DFT results

amorphous In-Ga-O with In:Ga = 2:1, O atom (bonded to 3 In and 1 Ga; 3.18 Å from the defect) at an O vacancy (charge +2; the missing O was bonded to 4 In; nearest metals In at 2.2 Å, In at 2.4 Å, In at 2.6 Å, In at 2.7 Å and In at 3.5 Å) | r2SCAN (remark: not checked against measurements; a learned potential made the glass; without the cell's charged background, about 0.2 eV higher per unit of positive charge; with the core hole its sign may differ) | initial-state O 1s binding-energy shift (relative to its element's mean in the defect-free film) -0.10 eV | initial-state O 1s binding-energy shift (relative to the same atom without the defect) 0.18 eV
amorphous In-Ga-O with In:Ga = 3:1, O atom (neighbours Ga at 1.86 Å (which has 5 O), In at 2.19 Å (6 O), In at 2.23 Å (4 O), In at 2.24 Å (6 O); 3.26 Å from the defect) at an O vacancy holding one H (charge -1; as H on metal; the missing O was bonded to 4 In; nearest metals In at 2.0 Å, In at 2.3 Å, In at 2.3 Å, In at 2.3 Å and In at 3.6 Å) | r2SCAN (remark: not checked against measurements; a learned potential made the glass; it may ionize in a larger cell; metals trap two of the electrons, and in HSE06 such forms are almost never as stable as charge +1; without the cell's charged background, about 0.2 eV higher per unit of positive charge; with the core hole its sign may differ) | initial-state O 1s binding-energy shift (relative to its element's mean in the defect-free film) -0.51 eV | initial-state O 1s binding-energy shift (relative to the same atom without the defect) -0.94 eV
amorphous In-Ga-Zn oxide (In:Ga:Zn = 1:3:2), O atom (of a hydroxyl; neighbours Ga at 1.88 Å (which has 5 O), Zn at 1.96 Å (4 O); H at 1.002 Å; 1.0 Å from the defect) at interstitial H (charge +1; as a hydroxyl; nearest metals Zn at 2.3 Å, Ga at 2.3 Å, Zn at 2.8 Å, Ga at 2.9 Å and Ga at 3.0 Å) | r2SCAN (remark: not checked against measurements; a learned potential made the glass; includes a lasting rearrangement of the glass; without the cell's charged background, about 0.2 eV higher per unit of positive charge; with the core hole its sign may differ) | initial-state O 1s binding-energy shift (relative to its element's mean in the defect-free film) 0.49 eV | initial-state O 1s binding-energy shift (relative to the same atom without the defect) 0.03 eV
amorphous Ga-Zn-O with Ga:Zn = 2:1, O atom (bonded to 3 Ga; 2.99 Å from the defect) at an O vacancy holding one H (charge +1; as H on metal; the missing O was bonded to 2 Ga and 1 Zn; nearest metals Ga at 1.7 Å, Zn at 3.0 Å, Ga at 3.0 Å, Ga at 3.2 Å and Ga at 3.5 Å) | r2SCAN (remark: not checked against measurements; a learned potential made the glass; includes a lasting rearrangement of the glass; without the cell's charged background, about 0.2 eV higher per unit of positive charge; with the core hole its sign may differ) | initial-state O 1s binding-energy shift (relative to its element's mean in the defect-free film) 0.25 eV | initial-state O 1s binding-energy shift (relative to the same atom without the defect) -0.16 eV